* orthorhombic ordered Li0.5Na0.5NbO3 in Pmm2: MACE-MPA-0 (machine-learned potential) volume 13 Å³/atom
* tetragonal Al2InSb3 in I-4m2: r²SCAN volume 31 Å³/atom